Crystal, System, Theory, Remark, Result
2H-MoSe2 (P63/mmc) with Zr on 4.17% of the Mo sites (6.7×10²⁰ cm⁻³), "bulk layered crystal, periodic array of neutral dopants, at the undoped r2SCAN+rVV10 lattice, no spin-orbit coupling", TASK on r2SCAN+rVV10 geometries, not checked against measurements; its carriers are neither clearly free nor bound; the valence band edge is ill-defined, Ev(doped) − Ev(undoped) for the lowest sublevel of the split edge -0.528 eV; VBM spectral weight (lowest split component) 13 %; doping-induced shift of the second-lowest sublevel of the split valence band edge 0.128 eV; Bloch spectral weight of the second level of the split VBM in order of increasing energy 85 %
chlorine-doped GaAs (F-43m) with a dopant concentration of 6.9×10²⁰ atoms/cm³ (3.12% of the arsenic replaced), "periodic neutral dopants on C2v sites, pristine r2SCAN cell, no SOC", HSE06 on r2SCAN geometries, not checked against measurements, Ev(doped) − Ev(undoped) for the lowest sublevel of the split edge -0.116 eV; VBM spectral weight (lowest split component) 59 %; doping-induced shift of the second-lowest sublevel of the split valence band edge 0.058 eV; Bloch spectral weight of the second level of the split VBM in order of increasing energy 29 %
GaAs (F-43m) with Sn on 6.25% of the As sites (1.4×10²¹ cm⁻³), "periodic array of neutral dopants, at the undoped r2SCAN lattice, no spin-orbit coupling", TASK on r2SCAN geometries, not checked against measurements, Ev(doped) − Ev(undoped) for the lowest sublevel of the split edge -0.718 eV; VBM spectral weight (lowest split component) 18 %; doping-induced shift of the second-lowest sublevel of the split valence band edge 0.397 eV; Bloch spectral weight of the second level of the split VBM in order of increasing energy 80 %
Nb-doped MgZnO2 (Pmc2₁) with 3.12% of the Mg sites replaced by Nb (6.6×10²⁰ cm⁻³), "long-range-ordered alloy, regularly spaced neutral dopants, constrained to the pristine r2SCAN cell, no SO coupling", LAK on r2SCAN geometries, not checked against measurements, "shift of the lowest majority-spin VBM-derived level upon doping -0.046 eV; spectral weight (SW) of the lowest-energy majority-spin level arising from VBM splitting 29 %; majority-spin VB edge shift (doped − undoped), second-lowest split level 0.012 eV; host VBM character of the second-lowest VBM-derived majority-spin level 60 %"
antimony-doped CdTe (F-43m) with a dopant concentration of 2.3×10²⁰ atoms/cm³ (1.56% of the tellurium replaced), "neutral dopants in a periodic supercell, lattice constants fixed at the undoped r2SCAN+rVV10 values, without SOC", LAK on r2SCAN geometries, not checked against measurements; its carriers are neither clearly free nor bound; the valence band edge is ill-defined, Ev(doped) − Ev(undoped) for the lowest sublevel of the split edge -0.156 eV; VBM spectral weight (lowest split component) 30 %; doping-induced shift of the second-lowest sublevel of the split valence band edge 0.124 eV; Bloch spectral weight of the second level of the split VBM in order of increasing energy 69 %
ZnO (space group P63mc) doped with 2.6×10²¹ cm⁻³ Pb (6.25% of the Zn sublattice), "periodically repeated neutral dopants, lattice constants fixed at the undoped r2SCAN values, no SOC", DFT-r2SCAN, not checked against measurements, Ev(doped) − Ev(undoped) for the lowest sublevel of the split edge -0.501 eV; VBM spectral weight (lowest split component) 8 %; doping-induced shift of the second-lowest sublevel of the split valence band edge 0.069 eV; Bloch spectral weight of the second level of the split VBM in order of increasing energy 77 %